Calculated properties

| compound | space group | method | result |
|---|---|---|---|
| TbNb6Sn6 | P6/mmm, No. 191 | r2SCAN meta-GGA | number of electrons in occupied 5d states per Tb atom 2.3; occupied Tb 5d band center relative to the Fermi level -1.97 eV; number of electrons in occupied 4d states per Nb atom 4.3; occupied Nb 4d band center relative to the Fermi level -2.01 eV; number of electrons in occupied 5s states per Sn atom 1.3; occupied Sn 5s band center relative to the Fermi level -7.64 eV |
| Ca2PtGa2 | C2/m, No. 12 | r2SCAN meta-GGA | number of electrons in occupied 5d states per Pt atom 9.1; occupied Pt 5d band center relative to the Fermi level -3.45 eV; number of electrons in occupied 4s states per Ga atom 1.4; occupied Ga 4s band center relative to the Fermi level -6.20 eV; number of electrons in occupied 4p states per Ga atom 2.7; occupied Ga 4p band center relative to the Fermi level -2.19 eV |
| YSc2Pt | Immm, No. 71 | r2SCAN meta-GGA | number of electrons in occupied 4d states per Y atom 2.1; occupied Y 4d band center relative to the Fermi level -1.89 eV; number of electrons in occupied 3d states per Sc atom 1.8; occupied Sc 3d band center relative to the Fermi level -1.31 eV; number of electrons in occupied 5d states per Pt atom 9.0; occupied Pt 5d band center relative to the Fermi level -3.82 eV |
| DyGa3 | R-3m, No. 166 | r2SCAN meta-GGA | number of electrons in occupied 5d states per Dy atom 2.4; occupied Dy 5d band center relative to the Fermi level -2.67 eV; number of electrons in occupied 4s states per Ga atom 1.1; occupied Ga 4s band center relative to the Fermi level -6.25 eV; number of electrons in occupied 4p states per Ga atom 2.0; occupied Ga 4p band center relative to the Fermi level -3.47 eV |
| C3H10Mn2N2Se2 | Cmc2_1, No. 36 | r2SCAN+rVV10 | number of electrons in occupied 2p states per N atom 4.0; nitrogen 2p band centre (filled states only, valence band top at zero) -6.19 eV; number of electrons in occupied 1s states per H atom 0.6; hydrogen 1s band centre (filled states only, valence band top at zero) -6.36 eV; number of electrons in occupied 3d states per Mn atom 5.3; manganese 3d band centre (filled states only, valence band top at zero) -2.15 eV |
| Hf3Ti3CoTe2 | P-62m, No. 189 | r2SCAN meta-GGA | number of electrons in occupied 5s states per Te atom 1.5; occupied Te 5s band center relative to the Fermi level -13.62 eV; number of electrons in occupied 5p states per Te atom 4.2; occupied Te 5p band center relative to the Fermi level -5.53 eV |
| IrPtZnGa | Pmmm, No. 47 | r2SCAN meta-GGA | number of electrons in occupied 4s states per Ga atom 1.2; occupied Ga 4s band center relative to the Fermi level -8.08 eV; number of electrons in occupied 4p states per Ga atom 2.4; occupied Ga 4p band center relative to the Fermi level -5.05 eV |
| Sn5Te7 | C2/m, No. 12 | r2SCAN+rVV10 | number of electrons in occupied 5s states per Sn atom 1.7; occupied Sn 5s band center relative to the Fermi level -6.72 eV; number of electrons in occupied 5p states per Sn atom 2.1; number of electrons in occupied 5s states per Te atom 1.8; occupied Te 5s band center relative to the Fermi level -11.16 eV; number of electrons in occupied 5p states per Te atom 4.3 |
| Cs2NpF8 | I4/mmm, No. 139 | r2SCAN+U | number of electrons in occupied 5p states per Cs atom 6.0; cesium 5p band centre (filled states only, valence band top at zero) -4.87 eV; number of electrons in occupied 6d states per Np atom 1.3; neptunium 6d band centre (filled states only, valence band top at zero) -3.63 eV; number of electrons in occupied 5f states per Np atom 3.2; neptunium 5f band centre (filled states only, valence band top at zero) -2.10 eV |
| CaPdPt | Imma, No. 74 | r2SCAN meta-GGA | number of electrons in occupied 4d states per Pd atom 9.5; occupied Pd 4d band center relative to the Fermi level -3.03 eV; number of electrons in occupied 5d states per Pt atom 9.2; occupied Pt 5d band center relative to the Fermi level -3.21 eV |
| AgZn5Al | C2/c | r2SCAN meta-GGA | number of electrons in occupied 4d states per Ag atom 9.9; occupied Ag 4d band center relative to the Fermi level -5.54 eV; number of electrons in occupied 3d states per Zn atom 10; occupied Zn 3d band center relative to the Fermi level -8.08 eV; number of electrons in occupied 3p states per Al atom 3.3; occupied Al 3p band center relative to the Fermi level -3.87 eV |
| Sc3RhCu2 | P-3m1 | r2SCAN meta-GGA | number of electrons in occupied 3d states per Sc atom 1.9; occupied Sc 3d band center relative to the Fermi level -2.15 eV; number of electrons in occupied 4d states per Rh atom 8.4; occupied Rh 4d band center relative to the Fermi level -2.82 eV; number of electrons in occupied 3d states per Cu atom 9.7; occupied Cu 3d band center relative to the Fermi level -3.39 eV |
| AgBS2O8 | P4/ncc | r2SCAN meta-GGA | number of electrons in occupied 4d states per Ag atom 10; silver 4d band centre (filled states only, valence band top at zero) -0.39 eV; number of electrons in occupied 2p states per B atom 1.1; boron 2p band centre (filled states only, valence band top at zero) -8.39 eV; number of electrons in occupied 3p states per S atom 1.3; sulfur 3p band centre (filled states only, valence band top at zero) -7.04 eV |
| C8H12N2S2Zn2 | Cmc2_1, No. 36 | r2SCAN+rVV10 | number of electrons in occupied 2p states per C atom 2.8; carbon 2p band centre (filled states only, valence band top at zero) -5.32 eV; number of electrons in occupied 3p states per S atom 5.2; sulfur 3p band centre (filled states only, valence band top at zero) -1.58 eV |
| MnFeCo2Ga4 | C2/m, No. 12 | r2SCAN meta-GGA | number of electrons in occupied 3d states per Mn atom 5.7; occupied Mn 3d band center relative to the Fermi level -2.84 eV; number of electrons in occupied 3d states per Fe atom 6.7; occupied Fe 3d band center relative to the Fermi level -2.97 eV; number of electrons in occupied 3d states per Co atom 7.9; occupied Co 3d band center relative to the Fermi level -2.28 eV |
| SrPdAgSn2 | I-4m2, No. 119 | r2SCAN meta-GGA | number of electrons in occupied 4d states per Pd atom 9.4; occupied Pd 4d band center relative to the Fermi level -2.92 eV; number of electrons in occupied 4d states per Ag atom 9.8; occupied Ag 4d band center relative to the Fermi level -5.31 eV; number of electrons in occupied 5s states per Sn atom 1.5; occupied Sn 5s band center relative to the Fermi level -7.53 eV |
| MnPu2N2Te2 | C2/m, No. 12 | r2SCAN meta-GGA | number of electrons in occupied 3d states per Mn atom 5.3; occupied Mn 3d band center relative to the Fermi level -3.44 eV; number of electrons in occupied 6d states per Pu atom 2.0; occupied Pu 6d band center relative to the Fermi level -3.85 eV; number of electrons in occupied 5f states per Pu atom 5.1; occupied Pu 5f band center relative to the Fermi level -1.38 eV |
| ZnNiTiO4 | P4122 | r2SCAN+U | number of electrons in occupied 2p states per O atom 5.1; oxygen 2p band centre (filled states only, valence band top at zero) -3.02 eV |
| Ba2NiCuP2 | P-6m2, No. 187 | r2SCAN meta-GGA | number of electrons in occupied 5p states per Ba atom 6.0; occupied Ba 5p band center relative to the Fermi level -13.40 eV; number of electrons in occupied 3d states per Ni atom 9.0; occupied Ni 3d band center relative to the Fermi level -1.38 eV; number of electrons in occupied 3d states per Cu atom 9.7; occupied Cu 3d band center relative to the Fermi level -2.95 eV |
| ScNi4Cd | F-43m, No. 216 | r2SCAN meta-GGA | number of electrons in occupied 3d states per Sc atom 2.1; occupied Sc 3d band center relative to the Fermi level -2.29 eV; number of electrons in occupied 3d states per Ni atom 8.9; occupied Ni 3d band center relative to the Fermi level -1.87 eV; number of electrons in occupied 4d states per Cd atom 9.9; occupied Cd 4d band center relative to the Fermi level -9.13 eV |
| SrRh2Zn5 | Immm, No. 71 | r2SCAN meta-GGA | number of electrons in occupied 4d states per Rh atom 9.0; occupied Rh 4d band center relative to the Fermi level -2.31 eV; number of electrons in occupied 3d states per Zn atom 10; occupied Zn 3d band center relative to the Fermi level -7.23 eV |
| Li3Y2AlS6 | C2/m, No. 12 | r2SCAN meta-GGA | number of electrons in occupied 4d states per Y atom 1.8; number of electrons in occupied 3p states per Al atom 1.6; number of electrons in occupied 3p states per S atom 4.9; sulfur 3p band centre (filled states only, valence band top at zero) -1.78 eV |
| Y2Ta4Al3C3 | C2/c | r2SCAN meta-GGA | number of electrons in occupied 2p states per C atom 3.2; occupied C 2p band center relative to the Fermi level -4.18 eV |
| LaAuBi2 | P4/nmm, No. 129 | r2SCAN+rVV10 | number of electrons in occupied 5d states per La atom 2.2; occupied La 5d band center relative to the Fermi level -2.55 eV; number of electrons in occupied 4f states per La atom 0.2; occupied La 4f band center relative to the Fermi level -1.47 eV; number of electrons in occupied 5d states per Au atom 9.7; occupied Au 5d band center relative to the Fermi level -4.63 eV |